{"formula": "monoclinic Cs2RbPaS4", "sg": "P2/m", "xc": "r2SCAN+rVV10", "average Bader volume of Cs [Å3]": 39.7, "average Bader volume of Rb [Å3]": 27.1, "average Bader volume of Pa [Å3]": 19.6, "average Bader volume of S [Å3]": 34.6}